Computed values

bare, unpassivated (001) surface of the C54 polymorph of TiSi2, Si atom (in C3H9Si; bonded to 3 C, and to Si and Ti of the surface) of reacted SiMe3(OMe) (split into C3H9Si (on Si and Ti) and CH3O (on Ti)), coverage = 0.64/nm2
functional: RPBE ΔSCF on r2SCAN+rVV10 geometries
remark: not checked against measurements; the thin slab distorts; the surface is metastable, as it has a lower form; other products may be lower
core-level Si 2p3/2 binding-energy shift (relative to Si bonded to O and 3 C in gaseous SiMe3(OMe), after adding the adsorbate-free surface's work function): -2.47 eV

(2×1)-reconstructed Ge(100) surface with one Ge–OH and one Ge–H per dimer, all Ge–OH on the same side of the row, Si atom (in Cl5Si2; bonded to 2 Cl and Si, and to O of the surface) of the adsorbed product of the step O-H* + Si2Cl6 → O-Si(SiCl3)Cl2* + HCl (SiCl3 = trichlorosilyl), coverage = 0.78/nm2
functional: HSE06 ΔSCF on r2SCAN+rVV10 geometries
remark: not checked against measurements; the product may have lower forms
Si 2p3/2 XPS chemical shift referenced to the Si atom bonded to Si and 3 Cl in the free Si2Cl6 molecule: -1.91 eV

clean β-Si3N4(0001) surface, Si atom (in C2H7Si; bonded to H and 2 C, and to N of the surface) of reacted SiHMe3 (split into C2H7Si (on N and Si) and CH3 (on Si)), coverage = 0.67/nm2
functional: PBEsol ΔSCF on r2SCAN+rVV10 geometries
remark: not checked against measurements; the surface is metastable, as it has a lower form; other products may be lower
core-level Si 2p3/2 binding-energy shift (relative to Si bonded to H and 3 C in gaseous SiHMe3): 1.20 eV